1. CePt2RhB (space group P4/mmm): r²SCAN (remark: doubtful: it includes the strain energy of another functional's geometry) energy of mixing from CeRh3B and CePt3B in the Pm-3m structure 16.64 meV/atom